Computed values

HSE06 with independent particles, at long wavelengths gives Ca3MgTe4 in Cmmm, No. 65 a long-wave birefringence by independent particles on HSE06's bands of 0.007 and a long-wave refractive index by independent particles on HSE06's bands of 2.49.
HSE06 with independent particles, at long wavelengths gives Gd2H4S in R-3m, No. 166 a long-wave birefringence by independent particles on HSE06's bands of 0.153 and a long-wave refractive index by independent particles on HSE06's bands of 2.54.
HSE06 with independent particles, at long wavelengths gives Hg3BeSe4 in I-42m a long-wave birefringence by independent particles on HSE06's bands of 0.045 and a long-wave refractive index by independent particles on HSE06's bands of 2.79.
HSE06 with independent particles, at long wavelengths predicts that YMoF6 in R-3, No. 148 has a long-wave birefringence by independent particles on HSE06's bands of 0.002 and a long-wave refractive index by independent particles on HSE06's bands of 1.44.
HSE06 with independent particles, at long wavelengths predicts that ordered Mg0.25Zn0.75Te in I-42m, No. 121 has a long-wave birefringence by independent particles on HSE06's bands of 0.002 and a long-wave refractive index by independent particles on HSE06's bands of 2.54.
HSE06 with independent particles, at long wavelengths predicts that SnGe2O6 in C2/c, No. 15 has a long-wave birefringence by independent particles on HSE06's bands of 0.023 and a long-wave refractive index by independent particles on HSE06's bands of 1.73.
HSE06 with independent particles, at long wavelengths predicts that Gd2ZrO5 in Cmcm has a long-wave birefringence by independent particles on HSE06's bands of 0.037 and a long-wave refractive index by independent particles on HSE06's bands of 1.87.
HSE06 with independent particles, at long wavelengths predicts that Gd2Zr2O7 in Fd-3m has a long-wave birefringence by independent particles on HSE06's bands of 0.000 and a long-wave refractive index by independent particles on HSE06's bands of 1.99.
HSE06 with independent particles, at long wavelengths predicts that SrMnPF in P4/nmm, No. 129 has a long-wave birefringence by independent particles on HSE06's bands of 0.272 and a long-wave refractive index by independent particles on HSE06's bands of 2.47.
HSE06 with independent particles, at long wavelengths predicts that beta-NaGaO2 has a long-wave birefringence by independent particles on HSE06's bands of 0.006 and a long-wave refractive index by independent particles on HSE06's bands of 1.63.
HSE06 with independent particles, at long wavelengths predicts that Ca2TmNbO6 in Imm2, No. 44 has a long-wave birefringence by independent particles on HSE06's bands of 0.016 and a long-wave refractive index by independent particles on HSE06's bands of 1.92.
HSE06 with independent particles, at long wavelengths predicts that LiMnVF6 in P42nm has a long-wave birefringence by independent particles on HSE06's bands of 0.019 and a long-wave refractive index by independent particles on HSE06's bands of 1.49.
HSE06 with independent particles, at long wavelengths gives MgMnPF in P4/nmm a long-wave birefringence by independent particles on HSE06's bands of 0.388 and a long-wave refractive index by independent particles on HSE06's bands of 2.80.
HSE06 with independent particles, at long wavelengths predicts that double perovskite Ba2NiMoO6 has a long-wave birefringence by independent particles on HSE06's bands of 0.005 and a long-wave refractive index by independent particles on HSE06's bands of 2.25.
HSE06 with independent particles, at long wavelengths gives Sc2SnTe4 in C2/m, No. 12 a long-wave birefringence by independent particles on HSE06's bands of 0.186 and a long-wave refractive index by independent particles on HSE06's bands of 3.40.
HSE06 with independent particles, at long wavelengths gives Ba2ThTiO6 in P4/mmm, No. 123 a long-wave birefringence by independent particles on HSE06's bands of 0.006 and a long-wave refractive index by independent particles on HSE06's bands of 2.05.